Computed values

When Ca3PbSe in #221 is calculated with r2SCAN+rVV10, the formation energy is -1.10 eV/atom. When ZnAu2Br4 in Ima2 is calculated with r2SCAN+rVV10, the formation energy is -0.43 eV/atom. When RbNaNb2O6 in #146 is calculated with r2SCAN+rVV10, the formation energy is -2.75 eV/atom. We ran r2SCAN on InGa11B4O24 in #6 and found that its formation energy is -2.17 eV/atom. We ran r2SCAN on La3Ni4Ge2 in #189 and found that its formation energy is -0.55 eV/atom. When PtSeS in #216 is calculated with r2SCAN+rVV10, the formation energy is -0.43 eV/atom. We ran r2SCAN+D4 on BiBrCl2 in #63 and found that its formation energy is -1.00 eV/atom. When NiHfS2 in #156 is calculated with r2SCAN, the formation energy is -1.32 eV/atom. We ran r2SCAN+rVV10 on PtIn2 in Fm-3m and found that its formation energy is -0.59 eV/atom. We ran r2SCAN on AgPaO3 in R-3c and found that its formation energy is -2.73 eV/atom. When LiLa4AgO8 in #65 is calculated with r2SCAN, the formation energy is -2.94 eV/atom. We ran r2SCAN on ZrNb7 in #123 and found that its formation energy is 0.04 eV/atom. We ran PBE on LuNiIrB in C2 and found that its formation energy is -0.65 eV/atom. We ran PBEsol on Sc2Ta4O2Se11 in P-1 and found that its formation energy is -1.25 eV/atom. We ran r2SCAN on ThBi in #221 and found that its formation energy is -0.66 eV/atom. When KNaH2 in #227 is calculated with rev-vdW-DF2, the formation energy is -0.24 eV/atom.